First-principles data

Compound  Space group  Theory  Energy of formation [eV per atom]
BiAl₇Si₁₆O₄₂(O₂)₃  P1  r2SCAN+rVV10  -2.82